Simulation summary

[DFT (LDA)] MoSi3C4 (space group Cm): computed E_g = 0.00 eV
[DFT-HSE06] rhombohedral Sc2SiSe (space group R-3m), (11-20) facet, d_slab = 3.8 Å: computed E_g = 0.99 eV
[DFT-HSE06] orthorhombic Y2InN (space group Cmcm), (001) facet, d_slab = 9.6 Å: computed E_g = 0.00 eV
[HSE12s] PdNiSn2 (space group P-3m1), (11-20) surface, 8.0 Å film: computed E_g = 0.00 eV
[DFT-r2SCAN] tetragonal Co2Zn2Ga (space group P4/mbm), (100) facet, d_slab = 11.8 Å (remark: doubtful): computed E_g = 0.00 eV
[AM05] tetragonal Ti8AgPdZn2 (space group I4/mmm): computed E_g = 0.00 eV
[MS-B86bl] Ga4N2PAs (space group Cm): computed E_g = 0.00 eV
[DFT-HSE06] orthorhombic MgHN (space group Ama2), (110) facet, d_slab = 7.0 Å: computed E_g = 3.21 eV
[DFT-r2SCAN] monoclinic PdAgS4 (space group P2/c), (010) facet, d_slab = 3.9 Å: computed E_g = 0.00 eV
[DFT (LDA)] Ti3Ru3Ir2PtSn3 (space group Imm2): computed E_g = 0.00 eV
[DFT (LDA)] tetragonal MgZn2WN4 (space group I-42m): computed E_g = 2.24 eV
[DFT-HSE06] cubic ordered W0.5Mo0.5 (space group Fd-3m), (111) facet, d_slab = 7.3 Å: computed E_g = 0.00 eV